Compound & Space group & System & Functional & Remark & Result \\
\hline
IGZO & P2/m & Li_{Zn}, Ga and Zn ordered in rows, charge +1, spin 1, about C1 symmetry, nucleus: Zn with 4 O at 1.94 to 1.98 Å, 2.54 Å from the atom with the most spin & DD-PBE0 on HSE06 geometries & the isotropic part lacks core polarization & isotropic ⁶⁷Zn hyperfine coupling a -8.85 MHz; axial ⁶⁷Zn hyperfine coupling b (A∥ = a + 2b) 0.94 MHz \\
Sc2Ni2Sn & P4/mbm & r2SCAN structure & r2SCAN + SOC + Boltzmann transport with a constant mean free path & not checked against measurements & transverse orbital magnetoresistance Δρ/ρ (averaged over three axes, with field times mean free path at 100 T nm) 1.8 %; transverse orbital magnetoresistance Δρ/ρ (averaged over three axes, with field times mean free path at 1000 T nm) 35 %; longitudinal orbital magnetoresistance Δρ/ρ (averaged over three axes, with field times mean free path at 100 T nm) 0.31 %; longitudinal orbital magnetoresistance Δρ/ρ (averaged over three axes, with field times mean free path at 1000 T nm) 5.4 % \\
C₂H₆(ads) on Pt(111) & - & - & optB88-vdW//rev-vdW-DF2 & the same calculation in rev-vdW-DF2 missed its lab check & adsorption energy (negative if bound) -0.35 eV; formation energy (against CH4(g) and H2(g)) 0.36 eV \\
monoclinic zirconium dioxide & - & Hᵢ, charge -1, C1 symmetry, local vibrational mode: the highest of 3 & RPBE at r2SCAN's lattice & - & harmonic wavenumber 1430 cm-1 \\
Ru(0001), with a quarter layer of O in hcp hollows (2×2) & - & O atom (bonded to C, and to Ru of the surface; one of 2 alike) of intact adsorbed CoCp(CO)2, coverage 0.99 per nm² & RPBE ΔSCF on r2SCAN+rVV10 geometries & not checked against measurements & core-level O 1s binding-energy shift (relative to O bonded to C in gaseous CoCp(CO)2, after adding the adsorbate-free surface's work function) -2.85 eV \\
hydrogen interstitial near the interface of nitrided SiO₂ on polar 4H-SiC surfaces & - & defect 3.5 Å deep in amorphous SiO₂ from interface no. 1, nitridated SiO₂ on the Si face of (0001) 4H-SiC, bonding to 1 C at net charge +1 and 1 Si at -1 & DFT-HSE06 & one site in one model; its depth differs with its charge; this method missed its lab check; includes rebonding & mass-weighted displacement ΔQ between the charge states (+1/-1) 12.6 amu^½ Å \\
Cl + Mn system (two neutral atoms in free space) & - & lowest-energy state found, zero impact parameter, as a function of c.m. collision energy & scalar-relativistic r2SCAN & not checked against measurements & distance of closest approach (at 1 eV) 1.610 Å; distance of closest approach (at 3 eV) 1.538 Å; distance of closest approach (at 10 eV) 1.384 Å; distance of closest approach (at 30 eV) 1.173 Å; distance of closest approach (at 100 eV) 0.902 Å; distance of closest approach (at 300 eV) 0.695 Å \\
oxygen vacancy in amorphous indium–gallium–zinc oxide (In:Ga:Zn atomic ratio 1:1:2) & - & number of atoms: 162, sample index: 2 & DD-PBE0 & a learned potential made the glass; not checked against measurements & long-range migration barrier from the deepest site (charge +2) 1.40 eV \\